DFT results

[HSE06] Tl2LiCrH6 in P-3m1: net magnetization = 0.30 μB per atom
[r2SCAN] CrCu₅ in Cmmm, no. 65: net magnetization = 0.68 μB per atom
[PBEsol+SOC] RbNdS2 in R-3m: net magnetization = 0.74 μB per atom
[r2SCAN] Co₂Pt₂Ni₃ in R3̄m, no. 166: net magnetization = 0.96 μB per atom
[PBEsol] Mg₂Sc₃MnS₈ in R3̄m, no. 166: net magnetization = 0.29 μB per atom
[PBEsol] CrMnPt₆ in P4/mmm, no. 123: net magnetization = 0.83 μB per atom
[HSE06] TaCoNiGa in P4₂/mmc, no. 131 (remark: doubtful): net magnetization = 0.51 μB per atom
[r2SCAN] Co3Ni in R-3m, +3% biaxial strain in the (0001) plane: net magnetization = 1.55 μB per atom
[PBEsol] Cs2Li2RhO4 in Immm, +3% biaxial strain in the (001) plane, other dimensions held: net magnetization = 0.11 μB per atom
[r2SCAN] Cs2ReF2I4 in I4/mmm: net magnetization = 0.33 μB per atom
[HSE06] UNi₂Ge₂ in I4/mmm, no. 139: net magnetization = 0.00 μB per atom
[AM05] Sc₂CrCu₉ in P4/mmm, no. 123: net magnetization = 0.36 μB per atom